Formula	System	Method	Remark	Result
O_i point defect near the interface of a-HfO₂ on a-InGaZn₄O₇	amorphous HfO₂ layer, 0.1 Å away from interface 2, bonded to 1 oxygen when the charge is +2, and to 2 hafnium and 1 indium when it is -2	HSE06	one site in one model; a metastable level; the defect moves or rebonds away from this site; not converged with the cell's size; this method missed its lab check	ε(+1/-2) − E_VBM, a-InGaZn₄O₇ 1.74 eV
O_i point defect near the interface of a-Al₂O₃ on a-InGaZn₄O₇	charge-dependent bonding (+1: 1 Ga + 2 Zn, -2: 3 Ga), 5.7 Å within a-InGaZn₄O₇ from interface 1	HISS	one site in one model; the defect moves or rebonds away from this site; the same calculation in HSE06 missed its lab check	ε(+1/0) − E_VBM, a-InGaZn₄O₇ 1.57 eV